Computed values

Mg₆MnSe₈ in No. 225; r²SCAN and HSE06; high-frequency dielectric constant: 7.23; ε_0 − ε_∞: 8.17; n: 2.69; double refraction: 0.000; reflectivity below the band gap: 0.209; high-frequency polarizability α_∞: 51.6 Å³ per formula unit
CaGeF6 in Fm-3m; DFT (r2SCAN) (remark: has imaginary modes); high-frequency dielectric constant: 1.84; n: 1.36; double refraction: 0.000; reflectivity below the band gap: 0.023; high-frequency polarizability α_∞: 6.89 Å³ per formula unit; largest ω_LO among the polar modes: 692 1/cm
KSn(SO₄)F in No. 2; hybrid DFT (HSE06); high-frequency dielectric constant: 2.66; n: 1.63; double refraction: 0.093; reflectivity below the band gap: 0.057; high-frequency polarizability α_∞: 11.3 Å³ per formula unit
ScZrMoO₆ in No. 102; r²SCAN+U and HSE06; high-frequency dielectric constant: 5.06; ε_0 − ε_∞: 72.6; n: 2.25; double refraction: 0.060; reflectivity below the band gap: 0.148; high-frequency polarizability α_∞: 14.9 Å³ per formula unit
Mn2FeSbO6 in P21/c; hybrid DFT (HSE06); high-frequency dielectric constant: 4.76; n: 2.18; double refraction: 0.044; reflectivity below the band gap: 0.138; high-frequency polarizability α_∞: 14.4 Å³ per formula unit
KIn(TeO₃)₂ in No. 62; hybrid DFT (HSE06); high-frequency dielectric constant: 3.46; n: 1.86; double refraction: 0.082; reflectivity below the band gap: 0.090; high-frequency polarizability α_∞: 17.5 Å³ per formula unit
silicon dicarbodiimide in No. 224; DFT (r2SCAN) (remark: has imaginary modes); high-frequency dielectric constant: 2.47; n: 1.57; double refraction: 0.000; reflectivity below the band gap: 0.050; high-frequency polarizability α_∞: 11.5 Å³ per formula unit; largest ω_LO among the polar modes: 2406 1/cm
CaTi₄N₆ in No. 63; DFT (r2SCAN); high-frequency dielectric constant: 13.2; ε_0 − ε_∞: 69.3; n: 3.64; double refraction: 0.548; reflectivity below the band gap: 0.323; high-frequency polarizability α_∞: 22.4 Å³ per formula unit
Ag₅VO₄F₂ in No. 38; DFT (r2SCAN); high-frequency dielectric constant: 5.16; ε_0 − ε_∞: 6.74; n: 2.27; double refraction: 0.138; reflectivity below the band gap: 0.151; high-frequency polarizability α_∞: 23.8 Å³ per formula unit
C₂H₃CuN₄ in No. 14; r²SCAN and r²SCAN+rVV10; high-frequency dielectric constant: 3.59; ε_0 − ε_∞: 0.83; n: 1.90; double refraction: 0.297; reflectivity below the band gap: 0.096; high-frequency polarizability α_∞: 10.0 Å³ per formula unit
cesium manganate in No. 62; r²SCAN+U and HSE06; high-frequency dielectric constant: 2.85; ε_0 − ε_∞: 4.47; n: 1.69; double refraction: 0.026; reflectivity below the band gap: 0.065; high-frequency polarizability α_∞: 13.5 Å³ per formula unit
Ba₃GeO₅ in No. 130; DFT (r2SCAN); high-frequency dielectric constant: 3.65; ε_0 − ε_∞: 15.4; n: 1.91; double refraction: 0.015; reflectivity below the band gap: 0.098; high-frequency polarizability α_∞: 17.6 Å³ per formula unit [experiment: Ba3GeO5 (tetragonal): refractive index 1.9 (at 589 nm, least principal value)]
Ba₄Sn₃O₁₀ in No. 139; DFT (r2SCAN); high-frequency dielectric constant: 4.19; ε_0 − ε_∞: 13.2; n: 2.05; double refraction: 0.008; reflectivity below the band gap: 0.118; high-frequency polarizability α_∞: 31.5 Å³ per formula unit
ScSbSe₃ in No. 11; hybrid DFT (HSE06); high-frequency dielectric constant: 8.94; n: 2.99; double refraction: 0.678; reflectivity below the band gap: 0.249; high-frequency polarizability α_∞: 22.8 Å³ per formula unit
Ga2TiO5 in Cmcm; DFT (r2SCAN); high-frequency dielectric constant: 4.39; ε_0 − ε_∞: 23.6; n: 2.09; double refraction: 0.084; reflectivity below the band gap: 0.125; high-frequency polarizability α_∞: 11.2 Å³ per formula unit
Rb₂(OH)Br in No. 11; r²SCAN and r²SCAN+rVV10; high-frequency dielectric constant: 2.46; ε_0 − ε_∞: 3.03; n: 1.57; double refraction: 0.014; reflectivity below the band gap: 0.049; high-frequency polarizability α_∞: 9.93 Å³ per formula unit
Ba₂HfO₄ in No. 139; hybrid DFT (HSE06); high-frequency dielectric constant: 3.87; n: 1.97; double refraction: 0.021; reflectivity below the band gap: 0.106; high-frequency polarizability α_∞: 13.7 Å³ per formula unit
strontium selenate in No. 14; DFT (r2SCAN); high-frequency dielectric constant: 2.85; ε_0 − ε_∞: 5.36; n: 1.69; double refraction: 0.046; reflectivity below the band gap: 0.066; high-frequency polarizability α_∞: 7.96 Å³ per formula unit
Ag₂MgSnSe₄ in No. 82; r²SCAN and r²SCAN+rVV10; high-frequency dielectric constant: 7.35; ε_0 − ε_∞: 2.47; n: 2.71; double refraction: 0.001; reflectivity below the band gap: 0.213; high-frequency polarizability α_∞: 35.0 Å³ per formula unit
CaAg₂GeS₄ in No. 23; hybrid DFT (HSE06); high-frequency dielectric constant: 5.81; n: 2.41; double refraction: 0.237; reflectivity below the band gap: 0.171; high-frequency polarizability α_∞: 25.8 Å³ per formula unit
FeAs₂O₆ in No. 12; hybrid DFT (HSE06); high-frequency dielectric constant: 3.75; n: 1.94; double refraction: 0.152; reflectivity below the band gap: 0.102; high-frequency polarizability α_∞: 10.5 Å³ per formula unit
Ca2MnHfO6 in P21/c; hybrid DFT (HSE06); high-frequency dielectric constant: 4.88; n: 2.21; double refraction: 0.016; reflectivity below the band gap: 0.142; high-frequency polarizability α_∞: 15.5 Å³ per formula unit
Ca₅SnTe₆ in No. 12; r²SCAN and r²SCAN+rVV10; high-frequency dielectric constant: 7.24; ε_0 − ε_∞: 9.53; n: 2.69; double refraction: 0.009; reflectivity below the band gap: 0.210; high-frequency polarizability α_∞: 62.2 Å³ per formula unit
La₂Te₄O₁₁ in No. 15; DFT (r2SCAN); high-frequency dielectric constant: 4.24; ε_0 − ε_∞: 16.7; n: 2.06; double refraction: 0.259; reflectivity below the band gap: 0.120; high-frequency polarizability α_∞: 33.9 Å³ per formula unit